Calculated properties

We ran RPBE on rescaled PBEsol geometries on the step along [-12-10] (that of faces tilted towards (0001)) on the (10-11) surface of Co [P63/mmc] (unreconstructed, terrace ending in a close pair of planes, one layer high, from the vicinal (20-23) surface with terraces 10.0 Å wide, second lowest-energy edge termination in PBEsol, whose least coordinated atom is Co with 7 neighbours) (remark: the same calculation in r2SCAN+rVV10 missed its lab check; depends on the convention for the terraces' area, here their perpendicular projection) and found that its formation energy per step-edge period is 213 meV and its step energy per unit length is 84.7 meV/Å. We ran r2SCAN on an O atom (bonded to 3 Ga at 1.83 to 1.90 Å) in amorphous Ga-Zn oxide (Ga:Zn = 5:1) (defect-free, quenched sample 8) (remark: such values missed their lab check; a learned potential made the glass) and found that its C_Q(¹⁷O) is 4.34 MHz and its quadrupole asymmetry parameter η is 0.55. We ran r2SCAN+rVV10 on an adsorbed Co monomer on I-modified Cu(111) (¼ ML I) (remark: this method missed its lab check on metal adatoms; the added element's arrangement is assumed) and found that its atomic adsorption energy with respect to the isolated atom (negative means binding) is -3.811 eV. We ran HSE06 on the Vac_O–Hf_Al complex in alpha-Al₂O₃ (charge -2, spin 1/2, about C1 symmetry, nucleus: Al with 3 O at 1.78 to 1.88 Å, 2.57 Å from the atom with the most spin) (remark: the isotropic part lacks core polarization) and found that its principal ²⁷Al hyperfine coupling of smallest magnitude is 94.7 MHz, its intermediate-magnitude principal value of the ²⁷Al hyperfine tensor is 96.8 MHz and its ²⁷Al principal hyperfine constant A_ii (largest in magnitude) is 112 MHz. We ran r2SCAN on a Ga atom (bonded to 4 O; 3.41 Å from the defect) at an O vacancy holding one H (charge -1; as H on metal; the missing O was bonded to 1 In, 1 Ga and 1 Zn; nearest metals Zn at 2.2 Å, Ga at 2.2 Å, In at 2.5 Å, Ga at 2.8 Å and Zn at 3.1 Å) in non-crystalline In–Ga–Zn oxide with [In]:[Ga]:[Zn] = 1:4:1 (remark: not checked against measurements; a learned potential made the glass; it may ionize in a larger cell; metals trap two of the electrons, and in HSE06 such forms are almost never as stable as charge +1; without the cell's charged background, about 0.2 eV higher per unit of positive charge; with the core hole its sign may differ) and found that its Ga 1s binding energy shift in the initial-state approximation, relative to the Ga mean in the pristine film is 0.47 eV and its Ga 1s binding energy shift in the initial-state approximation, relative to the same atom without the defect is 0.08 eV. When a free-standing (-111) film of 6 cation layers cut from monoclinic (P21/c) ZrO2 (with 2 H2O taken up on each face, doped with 2 N for O and 1 O vacancy per 44 Å² cell, dopants in the second cation layer) is calculated with r2SCAN+rVV10 (remark: not checked against measurements), the mean doping-induced bond-vector change in cation layer 1 from the dopant-side face is 0.16 Å, the mean doping-induced bond-vector change in cation layer 2 from the dopant-side face is 0.43 Å, the mean doping-induced bond-vector change in cation layer 3 from the dopant-side face is 0.04 Å, the mean doping-induced bond-vector change in cation layer 4 from the dopant-side face is 0.02 Å, the mean doping-induced bond-vector change in cation layer 5 from the dopant-side face is 0.01 Å and the mean doping-induced bond-vector change in cation layer 6 from the dopant-side face is 0.01 Å. When a regular O atom near the interface of SiO2 on 4H-SiC(1-100) (1.2 Å into the amorphous SiO2 from interface 2, total charge +1, reaction: H in a bond of the channel → H on the interface's O) is calculated with r2SCAN + transition-state theory with a kT/h prefactor (remark: one path at one site in one model; not checked against measurements), the log10(k_forward [s⁻¹]), ZPE included, at 125 °C is -2.8, the log10(k_forward [s⁻¹]), ZPE included, at 400 °C is 3.8, the log10 of the backward rate constant in s⁻¹, including ZPE correction, at 125 °C is -11.7 and the log10 of the backward rate constant in s⁻¹, including ZPE correction, at 400 °C is -1.4. We ran DD-PBE0 on HSE06 geometries on the N_O–Al_Hf complex in ordered Hf₀.₅Zr₀.₅O₂ [Pc] (polar orthorhombic phase, Hf and Zr in alternate (001) planes, charge +1, spin 1/2, on the O site with 2 Hf and 1 Zr at a mean 2.11 Å, about C1 symmetry, nucleus: Hf with 7 O at 2.08 to 2.29 Å, 3.13 Å from the atom with the most spin) (remark: the isotropic part lacks core polarization) and found that its ¹⁷⁷Hf Fermi contact hyperfine interaction is 24.6 MHz and its ¹⁷⁷Hf anisotropic hyperfine parameter b (A∥ = a + 2b) is 2.21 MHz. We ran binary-encounter-Bethe (BEB) theory on G0W0 levels//ωB97X-D3(BJ) on gaseous SnH2Br (name: bromodihydridotin) (remark: not checked against measurements) and found that its total electron impact ionisation cross-section at 10 eV is 0.179 Å², its total electron impact ionisation cross-section at 12 eV is 0.850 Å², its total electron impact ionisation cross-section at 15 eV is 2.71 Å², its total electron impact ionisation cross-section at 20 eV is 5.31 Å², its total electron impact ionisation cross-section at 30 eV is 8.24 Å² and its total electron impact ionisation cross-section at 50 eV is 9.77 Å². We ran RPBE//rev-vdW-DF2 on the reaction AlH3(N(CH3)3)* → AlH2(N(CH3)3)* + H* on Al/Ir-terminated IrAl(110) precovered with 6.8 Cl per nm² (1.02 nm² cell) (remark: the saddle has no imaginary mode on a rigid slab) and found that its ΔΔE_TS (covered − clean, each vs. gas phase) is 0.80 eV. We ran HSE06 on the Pt_C defect in diamond (C) (charge +1, spin 1/2, about C3v symmetry, nucleus: Pt with 7 C at 1.86 to 2.52 Å, part of the defect, 1.86 Å from the atom with the most spin) (remark: transition-metal guests' couplings missed their lab check; the orbital term is left out, and may be large) and found that its anisotropic ¹⁹⁵Pt hyperfine coupling constant b (A∥ = a + 2b) is 597 MHz. When H diffusion along the coherent interface of Rh(111) with Ru(0001) (surface cell ratio 1:1, misorientation 0°, Ru strain ε1 = -0.6%, ε2 = -0.6%) is calculated with PBEsol (remark: the same calculation in r2SCAN missed its lab check; an idealized interface), the ΔE for moving the solute from its most stable bulk Rh site to the segregation site (negative = downhill) is -0.04 eV. We ran HSE06 on Si on Al's site next to Zn on Al's site in wurtzite AlN [P63mc] (charge +1, spin 1/2, about C1 symmetry, nucleus: Al with 4 N at 1.87 to 1.90 Å, 1.9 Å from the atom with the most spin) (remark: the isotropic part lacks core polarization) and found that its isotropic hyperfine parameter a for ²⁷Al is -23.6 MHz and its ²⁷Al anisotropic hyperfine constant b (A∥ = a + 2b) is 0.99 MHz. We ran PBEsol on HSE06 geometries on the Niᵢ–Zn_Si complex in diamond cubic Si [Fd3̄m] (charge 0, spin 1, about C3v symmetry, nucleus: Si with 4 Si at 2.34 to 2.37 Å and 1 Ni at 2.59 Å, 2.59 Å from the atom with the most spin, mean of 3 alike) (remark: the ground state is unsure; the isotropic part lacks core polarization) and found that its isotropic part of the ²⁹Si hyperfine tensor is 2.26 MHz and its b(²⁹Si) (A∥ = a + 2b) is 0.51 MHz. When the gas-phase dissociative ionization e⁻ + NiCl2(tmeda) → NiCl(tmeda)⁺ + Cl + 2 e⁻ (tmeda: tetramethylethylenediamine) is calculated with PBE0-D3(BJ)//ωB97X-D3(BJ) (remark: not checked against measurements), the thermochemical reaction threshold ΔE(0 K) is 9.63 eV. When interstitial H near the interface of ZrO2/SiO2 on Si(001) (1.0 Å into the amorphous ZrO2 from interface 3, the second interface of SiO2 with ZrO2, bonded to 1 O at charge +1, bonded to 2 Zr at charge -1) is calculated with HISS (remark: one site in one model; the H stays a proton, with its electrons on the stack's own atoms; not converged with the cell's size; its depth differs with its charge; the same calculation in HSE06 missed its lab check), the effective electron correlation energy, U_eff, of the defect in charge state 0 is -2.69 eV. When Pca2₁ HfO₂ with 12.5% Al on cation sites, compensated by vacancies on 3.12% of O sites ((111) epitaxial film, biaxial strain of -2%, alloy modelled by one Hf₂₈Al₄O₆₂ SQS, spatially uniform switching where the spacer layers turn polar and the polar layers turn into spacers) is calculated with LDA (remark: the same calculation in r2SCAN+rVV10 missed its lab check; a more distorted form of the stress-free polar phase is lower; probably an upper bound; real films switch at far lower fields), the ideal coercive field from the steepest point of the switching energy profile, forward is 5.8 MV/cm and the ideal coercive field from the steepest point of the switching energy profile, backward is 8.2 MV/cm. We ran r2SCAN ΔSCF on an O atom (neighbours In at 1.99 Å (which has 4 O), In at 2.15 Å (5 O), In at 2.21 Å (5 O); 1.94 Å from the defect) at an O vacancy (charge +2; the missing O was bonded to 3 In; nearest metals In at 1.9 Å, In at 2.0 Å, In at 2.2 Å, In at 3.7 Å and In at 3.9 Å) in In-Zn-O in the amorphous phase (In:Zn at. ratio 5:1) (remark: not checked against measurements; a learned potential made the glass; without the cell's charged background, about 0.2 eV higher per unit of positive charge) and found that its ΔE_B(O 1s) with respect to the pristine-film O average is 0.35 eV. We ran r2SCAN+rVV10//rev-vdW-DF2 on adsorbed H atom on δ-phase Ni₂Si(100) (setting b < a < c) with Ni termination and a precoverage of 3.8 SiCl per nm² (A = 1.05 nm²) (remark: the same calculation in rev-vdW-DF2 missed its lab check on clean surfaces) and found that its ΔE_f (vs. H₂(g)) is -0.40 eV and its adsorption energy penalty vs. the clean surface (positive = weaker binding) is -0.06 eV. When the gas-phase ion-pair formation e⁻ + GaCl2(hmds) → GaCl2⁻ + hmds⁺ (rearranged) + e⁻ (hmds: bis(trimethylsilyl)amido) is calculated with r2SCAN-D4//ωB97X-D3(BJ) (remark: not checked against measurements), the thermochemical reaction threshold ΔE(0 K) is 6.53 eV. We ran transition-state theory on RPBE with PBEsol's prefactor on an isolated Ir adatom at the B-type step (triangular microfacet) on Pd(111) (remark: the same calculation in r2SCAN+rVV10 missed its lab check on barriers; the adatom is metastable, as it's lower once it enters or rearranges the surface; the slab's magnetism may be an artefact; only a scale, as the barrier is under 3 kT) and found that its terrace hopping rate per path at 25 °C is 1.6e+11 s⁻¹, its terrace hopping rate per path at 100 °C is 2.8e+11 s⁻¹, its terrace hopping rate per path at 250 °C is 4.9e+11 s⁻¹ and its terrace hopping rate per path at 400 °C is 6.9e+11 s⁻¹. When orthorhombic MgZnO₂ (Pmc2₁) doped with Sb at 3.12% of the Zn sites, i.e. 6.6×10²⁰ Sb per cm³ (ordered (non-random) alloy, ordered array of neutral dopants, undoped-host r2SCAN cell, site point group Cs, SOC off) is calculated with LAK on r2SCAN geometries (remark: not checked against measurements; another form is close in energy, and other methods may prefer it), the height of the Fermi level above the conduction band bottom is 0.576 eV. We ran LAK on r2SCAN geometries on a metal with a share of the trapped electrons at interstitial H (charge -1; with two electrons trapped on metals) in amorphous In-Ga-Zn oxide (In:Ga:Zn = 2:3:1) (remark: such values missed their lab check; a learned potential made the glass; some sites may ionize in a larger cell; some sites aren't minima in HSE06; most sites include a lasting rearrangement of the glass; most sites are probably less stable than at charge +1) and found that its average absolute value of e²qQ/h (C_Q) for ⁷¹Ga at 20 such sites occupied by gallium is 24.0 MHz, its lowest absolute value of e²qQ/h (C_Q) for ⁷¹Ga among 20 such sites occupied by gallium is 11.4 MHz, its maximum absolute ⁷¹Ga quadrupolar coupling constant C_Q among 20 sites where that atom is Ga is 39.2 MHz and its standard deviation (1σ) of the magnitude of the ⁷¹Ga quadrupolar coupling constant C_Q over 20 sites where that atom is Ga is 7.3 MHz. We ran r2SCAN on one Al interstitial in carbon-doped oxide (SiCOH) with a methyl-to-Si ratio of 1/3 (q = 0, mean over supercells) (remark: the glass is a bond-switching model) and found that its Q_Bader(Al) at the saddle point of the migration path is 1.03 e and its strain energy of the amorphous host at the migration saddle point is 4.66 eV. We ran HSE06 on a N3≡Ga• dangling bond near the Si₃N₄/Al₀.₂₅Ga₀.₇₅N polar-face interfaces (0.6 Å into the Al0.25Ga0.75N from interface 1, the metal face, (0001), of Al0.25Ga0.75N against Si3N4, total charge 0, reaction: Ga• + HF → Ga-F + H) (remark: one path at one site in one model; a carrier stays in the bands, so the reacting atoms have another charge; not checked against measurements) and found that its total-energy change from separated reactants to separated products is -0.19 eV. When gaseous BiF5 (name: bismuth pentafluoride) is calculated with G0W0@ωB97X-D3(BJ)//ωB97X-D3(BJ) (remark: not checked against measurements), the BE of occupied level 8 (levels counted from the highest, degeneracies grouped) is 38.1 eV. We ran r2SCAN+rVV10 on Al₀.₇₅Sc₀.₂₅N, layered hexagonal, buckling suppressed by constraint, Zr dopant on 6.25% and compensating V_cation on 2.08% of cation sites (lattice-matched in plane to wurtzite (0001), biaxially strained by -2%, one SQS supercell (Al₃₂Sc₁₂Zr₃N₄₈)) (remark: not checked against measurements) and found that its relative energy with respect to the wurtzite film is 321.4 meV per formula unit. When the aqueous oxidation of the Ge-Si bond of Ge(OH)-Si at a corner of a ten-atom cage cut from silicon and capped with H, as on a (111) face, with Si elsewhere (a cluster model of SiGe) by H2O2 (pathway other than the lowest located, oxidation via two or more elementary steps, 3 additional waters treated explicitly, 1 molar etchant) is calculated with LC-ωPBE-D3(BJ)/SMD//B3LYP-D4 (remark: this method missed its lab check; ωB97M-V's barriers for Ge and SiGe are far above those from measured etch rates), the activation free energy at 25 °C (largest rise from the reactants or any earlier minimum) is 122.9 kJ mol⁻¹. When an O dangling bond with two Hf back bonds close to the interface of amorphous HfO₂ on monolayer WS₂ (distance from interface 2 into the amorphous HfO₂: 1.2 Å) is calculated with HISS (remark: one site in one model; one charge is only metastable; the same calculation in HSE06 missed its lab check), the CTL (0/-1) referenced to the VBM of single-layer WS₂ is -0.17 eV. When atomic O adsorbed on Si-terminated tetragonal WSi₂(112) precovered with 9.6 O per nm² (A = 1.24 nm²) is calculated with rev-vdW-DF2 (remark: the surface itself rearranges; the layer rearranges into a lower form than its reference; the layer has a lower arrangement that the search missed; the search may have missed a lower arrangement of the layer; may include a further rebuilding of the surface), the shortest interfacial O–Si bond, adsorbate O to surface Si is 1.73 Å and the shortest interfacial O–W bond, adsorbate O to surface W is 2.29 Å. We ran r2SCAN-D4/SMD//B3LYP-D4 with 12 explicit outer waters on [Ge(H₂O)₄]²⁺ + C₆H₄O₂²⁻ = [Ge(C₆H₄O₂)(H₂O)] + 3 H₂O (aqueous) (ligand, in any protonation state: catecholate) (remark: the same calculation in ωB97M-V/SMD missed its lab check; the method's mean absolute error on like measurements is 2.9 log units) and found that its log10 K_assoc at T = 25 °C is 25.5. We ran harmonic transition-state theory on r2SCAN+rVV10//rev-vdW-DF2 on the reaction AlH(CH3)2* → Al(CH3)2* + H* on Al-terminated γ-TiAl(110) precovered with 7.3 Br per nm² (A = 1.37 nm²) (remark: the same calculation in rev-vdW-DF2 missed its lab check on clean surfaces' barriers; the layer has a lower arrangement that the search missed; the barrier may be too high, as the path starts above the reactants' lowest state; the saddle has no imaginary mode on a rigid slab; the surface itself rearranges; may include a further rebuilding of the surface; any barrier to entering the layer is left out; the slab's lower magnetic state isn't used) and found that its log10 of the reactive sticking coefficient at 300 °C, neglecting site blocking by the layer is -0.1.